{"formula": "MoIrPt8", "sg": "P4/m", "xc": "HSE06", "formation energy per atom [eV atom⁻¹]": -0.17}
{"formula": "LiBaScP2", "sg": "I-4m2", "xc": "MACE-MPA-0 (machine-learned potential)", "formation energy per atom [eV atom⁻¹]": -1.11}
{"formula": "CaMg2NSb", "sg": "P4/mmm", "xc": "PBEsol", "formation energy per atom [eV atom⁻¹]": -0.84}
{"formula": "BeSnPAs", "sg": "Cc", "xc": "PBEsol", "formation energy per atom [eV atom⁻¹]": -0.20}
{"formula": "La6Tl3In", "sg": "Pmm2", "xc": "HSE06", "formation energy per atom [eV atom⁻¹]": -0.48}
{"formula": "CaHfGeO5", "sg": "C2/c", "xc": "LDA", "remark": "doubtful: it includes the strain energy of another functional's geometry", "formation energy per atom [eV atom⁻¹]": -3.07}
{"formula": "MgLaNi2Zn2", "sg": "P-3m1", "xc": "rev-vdW-DF2", "formation energy per atom [eV atom⁻¹]": -0.32}
{"formula": "Mg2RuH6", "sg": "Fm-3m", "xc": "PBEsol", "formation energy per atom [eV atom⁻¹]": -0.42}
{"formula": "Cs3Bi3SeS5", "sg": "Cm", "xc": "r2SCAN+D4", "remark": "doubtful: it includes the strain energy of another functional's geometry", "formation energy per atom [eV atom⁻¹]": -0.94}
{"formula": "SnGe4S2Te3", "sg": "Cm", "xc": "SevenNet-0 (machine-learned potential)", "remark": "doubtful: it relaxed to a cell whose proportions differ from the given one's by over 8%", "formation energy per atom [eV atom⁻¹]": -0.19}
{"formula": "Mo3ZrSe8", "sg": "P-3m1", "xc": "SevenNet-l3i5 (machine-learned potential)", "remark": "doubtful: it includes the strain energy of another functional's geometry", "formation energy per atom [eV atom⁻¹]": -0.64}
{"formula": "Na4GaICl4", "sg": "C2/m", "xc": "PET-MAD-S 1.6 (machine-learned potential)", "formation energy per atom [eV atom⁻¹]": -1.69}